First-principles data

At the r²SCAN level, Si grain-boundary diffusion in bcc Mo, Σ9 (114)/[11̄0] symmetric tilt boundary (remark: this method missed its lab check; may depend on the cell's width) shows an Em of the Si interstitial/interstitialcy along [221̄] of 3.05 eV.